DFT results

Ba2InBS5 (Pmc21) by r2SCAN meta-GGA => magnetic moment per atom 0.00 μB/atom
CuInTeS (I212121) by r²SCAN+rVV10 => magnetic moment per atom 0.00 μB/atom
LiNiSi2O6 (C2/c) by r2SCAN meta-GGA => magnetic moment per atom 0.10 μB/atom
CrV4O6 (P1) by HSE06 hybrid DFT => magnetic moment per atom 0.00 μB/atom
K2NaIrO6 (Fm-3m) by r2SCAN meta-GGA => magnetic moment per atom 0.00 μB/atom
Pb5As3O9Cl (P63/m) by r²SCAN+rVV10 => magnetic moment per atom 0.00 μB/atom
MgCd2TeS2 (I-4m2) by r2SCAN meta-GGA => magnetic moment per atom 0.00 μB/atom
Ag2Al4Te7 (C2) by r2SCAN meta-GGA => magnetic moment per atom 0.00 μB/atom
KScTi2O6 (Amm2) by r2SCAN meta-GGA => magnetic moment per atom 0.00 μB/atom
Mg3B4O9 (C2/c) by PBE0 => magnetic moment per atom 0.00 μB/atom
TlAgO2F2 (P-1) by r2SCAN meta-GGA => magnetic moment per atom 0.00 μB/atom
CsH (Pm-3m) by r²SCAN+rVV10 => magnetic moment per atom 0.00 μB/atom
K3Bi3O8 (Pm) by r²SCAN+D3 => magnetic moment per atom 0.00 μB/atom
BiCuSCl2 (Cmcm) by r²SCAN+rVV10 => magnetic moment per atom 0.00 μB/atom
VReB (Cmcm) by r2SCAN meta-GGA => magnetic moment per atom 0.00 μB/atom
Na3LaI3Br3 (P21/c) by r²SCAN+rVV10 => magnetic moment per atom 0.00 μB/atom